DFT results

Nb₂Se₉ (C2/c) | HSE06 | ε_inf 7.71 | real part of the refractive index 2.78 | Δn 0.659 | normal-incidence reflectance below the band gap 0.221 | electronic polarizability 47.1 Å³ per formula unit
magnesium chromite (Cmcm), 600 K | r2SCAN+U | upper cut-off frequency enclosing 50% of the integrated spectral thermal conductivity κ(ω) 113 1/cm | upper cut-off frequency enclosing 90% of the integrated spectral thermal conductivity κ(ω) 329 1/cm
DyP₅ (P2₁/m), 600 K | r²SCAN | median MFP of heat-carrying phonons 37 nm | median phonon group velocity (heat-carrying modes) 2.9 km s⁻¹ | median lifetime of the phonons responsible for heat conduction 11 ps
molybdenum antimonide (Im3̄m) | PBEsol + spin-orbit coupling | temperature coefficient of resistance (TCR) at 300 K 0.35 % per K | ρ(77 K) 44 uOhm cm | resistivity of a 8 nm nanowire along the most favorable of the three axes at 300 K 280 uOhm cm | current-weighted average electron MFP ⟨ℓ⟩ at 300 K 1.2 nm | Drude scattering time τ at 300 K 4.9 fs | Wiedemann–Franz estimate of κ_e at T = 300 K 2.9 W m-1 K-1